Formula & Symmetry & System & Theory & Remark & Result \\
\hline
zircon (ZrSiO$_4$) & - & H$_{O}$ & DFT-r2SCAN & this charge state isn't settled & d$_{NN}$(H–Zr) at q = -2 1.87 Å; hydrogen displacement from the lattice site in the -2 charge state 1.04 Å; d$_{NN}$(H–Si) at q = -3 1.78 Å; hydrogen displacement from the lattice site in the -3 charge state 1.06 Å \\
polar orthorhombic zirconium dioxide & - & H$_{O}$, 4a site, nearest neighbours 3 Zr + 1 O, d$_{avg}$ = 2.23 Å & DFT-HSE06 & - & d$_{NN}$(H–Zr) at q = +1 2.13 Å; hydrogen displacement from the lattice site in the +1 charge state 0.04 Å; d$_{NN}$(H–Zr) at q = -1 2.06 Å; hydrogen displacement from the lattice site in the -1 charge state 0.44 Å \\
HfZrO4 & Cmmm & H on O's site, on the 4g site with 1 Hf + 2 Zr neighbours at a mean 2.10 Å & DFT-r2SCAN & - & d$_{NN}$(H–Zr) at q = 0 2.13 Å; hydrogen displacement from the lattice site in the 0 charge state 0.05 Å \\